First-principles data

HSE06 on r2SCAN geometries predicts that an O atom (bonded to 2 In and 1 Ga at 1.83 to 2.30 Å) in amorphous InGaZnO4 (cooled at 270 K/ps) (defect-free, quenched sample 3) (remark: such values missed their lab check; a learned potential made the glass) has a C_Q(¹⁷O) of 5.46 MHz.